compound  space group  system  method  remark  result
InGaY4N6  Cm  -  HSEsol+SOC  -  theoretical smallest direct gap 1.999 eV
MoSbBi  #139  (001)-plane biaxial strain: +0.5%  r2SCAN+D3(BJ)  -  lattice constant a 3.247 Å; lattice constant c 28.67 Å; density 9.377 g/cm³; mean distance to the nearest neighbour 2.869 Å; shortest distance from Mo to its first shell of neighbours 2.654 Å; longest distance from Mo to its first shell of neighbours 3.247 Å
VAl3Fe6Si2  #65  +1.6% [001] uniaxial strain, lateral dimensions fixed  r²SCAN  -  lowest optical phonon at the zone centre (negative if imaginary) 194.4 cm⁻¹
TaNiCuAl  F-43m  -  r²SCAN  -  volume 13.4 Å³/atom
Fe3CoB2  Fmm2  -  SCAN  doubtful: it includes the strain energy of another functional's geometry  energy of mixing from Fe2B and Co2B in the I4/mcm structure -6.602 meV/atom
ordered Zr0.75Hf0.25Si  #6  -  r²SCAN  -  density of states within about 0.2 eV of the Fermi level 0.230 states/eV per atom
PdPtSc2  #123  -  HSE12s  -  theoretical band gap 0.00 eV
chalcopyrite CdSiSb2  -  -  HSE  -  theoretical band gap 0.85 eV